* Fe5Pt4Ni [P4/mmm], under uniaxial strain of +1.5% in the [001] direction: HSE12s net magnetization 1.9 Bohr magnetons per atom
* Cs2MoI3Br3 [P-3m1], +2% biaxial strain parallel to (0001): rMGGAC (remark: doubtful) net magnetization 0.0 Bohr magnetons per atom